Calculated properties

| formula | space group | case | theory | calculated band gap [eV] |
|---|---|---|---|---|
| C2INO | P-1 | at 8 GPa | r2SCAN0 | 2.55 |